Fe1 Pt2 (I4_1/amd), (101) face, slab thickness = 7.6 Å by PET-OMat-S (machine-learned potential) → specific surface energy 2.3 J/m2
Ba2LaHfO6 (C2/m), Sc substituting for Hf, 1 in 4 by optB88-vdW (remark: doubtful: it includes the strain energy of another functional's geometry) → substitutional energy 2.9 eV
Ca3Al3Si2NbO14 (P321), Ge substituting for Al, 1 in 6 by r²SCAN+rVV10 → computed largest gap near E_F 3.843 eV, computed HOMO-LUMO energy gap ΔE_HL 0.323 eV
Al1 Au1 (Pnma), (100) face, slab thickness = 15.5 Å by HSE06 hybrid DFT → near-Fermi-level density of states (DOS, window half-width ≈ 0.2 eV) 0.219 states/eV per atom
As3 Nb5 P5 Ta3 (Cm) by HISS → near-Fermi-level density of states (DOS, window half-width ≈ 0.4 eV) 0.126 states/eV per atom
In4SnTe5 (I4/mmm), (100) surface, 4.4 Å film by HSE06 hybrid DFT → computed E_g 1.2 eV
Rh1 Sn1 (P-3m1), cobalt replacing rhodium (Co_Rh), 1-in-18 replacement by GGA-PBEsol → substitutional energy 0.9 eV
CoPtNi6 (P-6m2), neutral Pt-on-Ni antisite (site 2 of 2), 24-atom cell by GGA-PBEsol → near-Fermi-level density of states (DOS, window half-width ≈ 0.4 eV) 1.459 states/eV per atom, spin polarization ratio near the Fermi energy -63.87 %, total spin magnetic moment of the cell 17.7 Bohr magnetons, maximum local spin moment 1.893 Bohr magnetons